[LDA on r2SCAN+rVV10 geometries] free-standing Hf0.5Zr0.5O2 slab (parent phase: monoclinic P21/c, orientation: (-111), cation layers: 6), Hf and Zr in alternate planes, bare, doped with 1 La for Hf and 1 F for O per 44 Å² cell, dopants in the second cation layer (remark: not checked against measurements): ΔE_sol for host + hexagonal La2O3 + HF → La-doped host + monoclinic HfO2 + H2O = -0.169 eV per La, change in E_vac(dopant side) − E_vac(far side) due to doping = 0.45 eV
[r2SCAN on r2SCAN+rVV10 geometries] a free-standing (010) film of 6 cation layers cut from polar orthorhombic (Pca21) ZrO2, polar axis c, 2×1 cell, bare, doped with 1 La for Zr and 1 interstitial H per 54 Å² cell, dopants in the middle layers (remark: not checked against measurements; the doped film is only metastable): solution energy with chemical potentials set by H2O, hexagonal La2O3 and monoclinic ZrO2 = -0.414 eV per La, vacuum-level step change abs(ΔE_vac(doped) − ΔE_vac(undoped)) = 0.56 eV